DFT results

vacuum-separated ZrO$_2$ (110) slab containing 5 cation planes and constructed from the cubic structure (space group Fm-3m), clean surface, symmetry-constrained by one-shot HSE06 on r2SCAN+rVV10 orbitals and geometries (remark: not checked against measurements; keeps its phase only while its symmetry is held) -> surface energy (mean of both faces) 1.5 J/m2, energy relative to the bulk monoclinic (P21/c) phase 868.0 meV per cation
single Cl-for-O substitution in an amorphous oxide with cation composition In:Ga:Zn = 1:1:2 by DD-PBE0 (remark: a learned potential made the glass; not checked against measurements) -> standard deviation over sites of the reaction energy of filling the O vacancy (from ½Cl2, charge +2 when empty and +1 when filled, Fermi level at the conduction band minimum) 0.69 eV
oxygen vacancy in amorphous indium–gallium–zinc oxide (In:Ga:Zn atomic ratio 1:4:1), structure 8, 174 atoms per cell by r2SCAN (remark: a learned potential made the glass; not checked against measurements) -> mean energy over all O sites, relative to the most stable form found (charge +2, each only locally relaxed) 1.61 eV, standard deviation of the energy over all O sites (charge +2, each only locally relaxed) 0.83 eV
Sb in place of one Co atom in the top plane of the ferromagnetic Co(0001) surface by rev-vdW-DF2 -> height of Sb above the clean surface's top atoms 0.69 Å, displacement of Sb from the lattice site 0.69 Å, distance from Sb to the nearest Co 2.62 Å, Bader charge of Sb 0.03 e, change in the slab's magnetic moment -2.2 μB, largest displacement of a host atom 0.06 Å
gaseous ScCl2I⁻, doublet, anion of: dichloroiodoscandium by ωB97X-D3(BJ) -> zero-point energy 0.071 eV
gas-phase EI fragmentation ZrOCl$_2$ + e⁻ → [ZrCl$_2$]⁺ + O + 2e⁻ by r2SCAN-D4//ωB97X-D3(BJ) (remark: not checked against measurements) -> thermochemical threshold energy at 0 K 14.76 eV
loss of one H atom from adsorbed CH$_3$CHCH$_2$ to the surface, forming CH$_3$CHCH* and H*, on Si-terminated TaSi$_2$(10$\bar{1}$2) by r2SCAN+rVV10//rev-vdW-DF2 (remark: the same calculation in rev-vdW-DF2 missed its lab check) -> activation barrier from the adsorbed reactant 0.82 eV, energy of the transition state relative to the gas-phase reactant -0.41 eV
amorphous multicomponent oxide with In, Ga and Zn cations in a mole ratio of 2:3:1, Ga atom (bonded to 4 O at 1.84 to 1.95 Å), quenched structure 2, no defects by LAK on r2SCAN geometries (remark: such values missed their lab check; a learned potential made the glass; the sign means little, as η is near 1) -> quadrupole coupling C_Q of ⁷¹Ga 21.1 MHz
methylated a-SiO$_2$ (SiOCH model) with 2.8 Si-CH$_3$ and 1.4 OH per nm², (tert-butyl)phosphine adsorbed, 1.45 nm² supercell, gas pressure 10 Pa by transition-state theory on HSE06-D3(BJ)//r2SCAN+rVV10 (remark: not checked against measurements; one patch of a glass that a learned potential made; the slab may have a lower form) -> log10 of the equilibrium fractional coverage by the intact molecule, ignoring reactions (250 °C) -6.0
carbon (C) (space group #227), N$_\text{C}$-V$_\text{C}$ associate, charge -2, spin 1/2, about Cs symmetry, nucleus: C with 3 C at 1.48 to 1.51 Å, with the most spin, mean of 2 alike by HSE06 -> principal ¹³C hyperfine value (smallest in size) 185 MHz, principal ¹³C hyperfine value (middle in size) 185 MHz, principal ¹³C hyperfine value (largest in size) 310 MHz, core-polarization part of the isotropic ¹³C hyperfine coupling -45.9 MHz
gaseous LaCl2(SH)⁻, doublet, anion of: dichloro(sulfanyl)lanthanum by ωB97X-D3(BJ) -> Hirshfeld charge on the La atom 0.24 e, Hirshfeld charge on each Cl atom -0.42 e, Hirshfeld charge on the sulfanyl ligand -0.39 e, Hirshfeld spin population on the La atom 0.95, Hirshfeld spin population on each Cl atom 0.02, Hirshfeld spin population on the sulfanyl ligand 0.02
L1₂-ordered Pt$_3$Ag by PBEsol (remark: not checked against measurements) -> electron-phonon coupling constant λ 0.352, transport electron-phonon coupling constant λ_tr 0.326, logarithmic average phonon energy ω_log 11.9 meV